PbTeO3 (P41) was studied in HSE06+D3, where its theoretical lowest direct bandgap equals 4.07 eV, its theoretical electronic band gap Eg with SOC included equals 3.56 eV, its theoretical density equals 7.73 g/cm³ and its decomposition energy ΔEd (compound minus competing phases) equals -13 meV atom⁻¹. Experimentally, PbTeO3 (triclinic, P-1) has a density of 7.356 g/cm³ (X-ray density).
TaPd12Sn3 (Im-3m) was studied in DFT (r2SCAN), where its atomic volume equals 16 Å³ per atom.
Within DFT (r2SCAN), K2SiN2 (Ibam) is found to have an atomic volume of 16 Å³ per atom.
Within the study of a defect (r2SCAN, against HSE06's band edges), an interstitial Fe atom in tetragonal dysprosium orthoniobate is found to have a defect formation energy at mid-gap under the most favorable growth conditions of 1.29 eV and a ΔEf of the interstitial (EF at mid-gap, μ of the pure element) of 1.29 eV.
NaBa16Cu31O32 (C2/m) was studied in DFT (r2SCAN), where its shear modulus G equals 22 GPa and its Young's modulus of elasticity equals 61 GPa.
Within r2SCAN+rVV10, gadolinium tritelluride (Cmcm) is found to have a barrier height for layer gliding of 3.99 meV/Å^2 and an interlayer sliding barrier (at the harder gap if there are two) of 3.99 meV/Å^2.
Within DFT (r2SCAN), Ti3AgN (Pm-3m) is found to have a shear modulus G of 100 GPa.
ordered Hf1.5Zr0.5Tc (P4/mmm) was studied in DFT (r2SCAN), where its shear modulus G equals 65 GPa and its Young's modulus of elasticity equals 168 GPa.
KLaSe4 (P4/nbm) was studied in hybrid DFT (HSE06), where its theoretical VBM–CBM gap equals 1.6 eV.
Within B3LYP, Cd11Ti(CN2)12 (C2/m) is found to have a theoretical density of 4.48 g/cm³ and a decomposition energy ΔEd (compound minus competing phases) of 115 meV atom⁻¹.
KNd2NbO6 (C2/m) was studied in r2SCAN+rVV10, where its shear modulus G equals 54 GPa and its Young's modulus of elasticity equals 140 GPa.
Within DFT (r2SCAN), delafossite silver indium oxide is found to have a theoretical density of 7.17 g/cm³, a decomposition energy ΔEd (compound minus competing phases) of -31 meV atom⁻¹ and a cohesive energy of 3.98 eV per atom.
Within DFT (r2SCAN), the calcium indium sulfide (211) surface (Imma) is found to have a surface energy of 0.5 J m⁻².
Within DFT (r2SCAN), the La3Pt2 (11-20) surface (R-3) is found to have a work function of 2.6 eV.
An interstitial O atom in Si2BAs (I-42d) was studied in the study of a defect (r2SCAN, against HSE06's band edges), where its defect formation energy at mid-gap under the most favorable growth conditions equals 2.24 eV and its ΔEf of the interstitial (EF at mid-gap, μ of the pure element) equals -2.29 eV.
Within r2SCAN+rVV10, Y2CuSb4 (P-4m2) is found to have a shear modulus G of 38 GPa and a Young's modulus of elasticity of 97 GPa.
Cd8SnGe7P16 (I-4) was studied in r2SCANh, where its E_form equals -0.2 eV per atom.
the HfAl2Ge (112) surface (I4/mmm) was studied in BEEF-vdW, on RPBE's structures, where its BEEF-vdW oxygen adsorption energy E_ads equals -1.69 eV.
A substitutional Zn impurity at the In site in In4Sn3O12 (P-1) was studied in r2SCAN, against HSE06's band edges, where its donor ionisation energy (EC − ED) equals 1.54 eV, its min(ET − EV, EC − ET) for the deepest defect level equals 1.22 eV and its acceptor transition level of the dopant relative to the valence-band maximum equals 1.22 eV.
Na3OI (P6_3/mmc) was studied in hybrid DFT (HSE06), where its theoretical VBM–CBM gap equals 3.2 eV.
Within DFT (r2SCAN), the Ca2Pd3Cu (10-17) surface (R-3m) is found to have a work function of 3.2 eV.
Within DFT (r2SCAN), the Zr6Co2N (001) surface (P2_1/c) (spin polarisation off) is found to have a surface energy of 2.0 J m⁻².
Within a hydrogen-like model (on r2SCAN+rVV10's band mass), a substitutional Li impurity at the Sn site in tin(II) oxide (Pmn2_1) (remark: a hydrogen-like estimate) is found to have an acceptor transition level relative to the valence band maximum of 0.07 eV and a min(ET − EV, EC − ET) for the deepest defect level of 0.07 eV.
LiSc2Os (Fm-3m) was studied in r2SCAN+rVV10, where its theoretical density equals 6.97 g/cm³, its decomposition energy ΔEd (compound minus competing phases) equals 9 meV atom⁻¹, its cohesive energy equals 4.96 eV per atom and its DOS at EF equals 0.71 per eV per atom.
Within DFT (r2SCAN), iron(III) molybdate (Pbcn) is found to have a net magnetic moment μ of 0.0 μB/atom.
A neutral vacancy on the N sublattice in CoHf6N4 (Cmcm) was studied in DFT (r2SCAN), where its change in net magnetic moment per vacancy equals 0.12 μB.
Within DFT (r2SCAN), the (015) surface of MoFe2B4 (Immm) is found to have a work function of 4.7 eV.
Within hybrid DFT (HSE06), Bi2ZrO5 (Pnma) is found to have a theoretical lowest direct bandgap of 2.46 eV, a theoretical electronic band gap Eg with SOC included of 2.09 eV, a theoretical density of 9.17 g/cm³ and a decomposition energy ΔEd (compound minus competing phases) of 77 meV atom⁻¹.
Within r2SCAN+rVV10, the CrB-type vanadium monoboride (131) surface (Cmcm) is found to have a work function of 3.9 eV.
1T-hafnium(IV) telluride (P-3m1) was studied in r2SCAN+D4, where its elongation ratio of the Wulff shape equals 1, its flatness of the minimum-surface-energy crystal shape equals 4.13, its percentage area of the main crystallographic form in the equilibrium habit equals 62 %, its ⟨γ⟩_Wulff equals 0.27 J m⁻², its E_form (5 nm NP) equals -0.897 eV per atom and its sphericity of the Wulff shape equals 0.68.
Within r2SCAN+rVV10, Ba2Rh2In (C2/c) is found to have a theoretical density of 7.50 g/cm³, a decomposition energy ΔEd (compound minus competing phases) of -23 meV atom⁻¹, a cohesive energy of 4.16 eV per atom and a DOS at EF of 0.50 per eV per atom.
Within DFT (r2SCAN), the Mn3Ni5 (221) surface (Cmmm) (remark: on (221), C next to Mn, H to Mn and Ni) is found to have a r²SCAN barrier height ΔE‡ for dissociating adsorbed CH4 of 1.03 eV, an energy barrier for dissociating gaseous CH4 on the surface (r²SCAN) of 0.958 eV and a CH4 dissociation TS energy (r2SCAN) of 0.96 eV.